Crystal & Case & Functional & Remark & ¹¹⁵In C_Q [MHz] \\
\hline
amorphous InGaZnO4 (cooled at 3 K/ps) & In atom (bonded to 6 O at 2.07 to 2.42 Å), defect-free, quenched sample 4 & r2SCAN with semicore states & such values missed their lab check, which had only other elements; a learned potential made the glass & -281 \\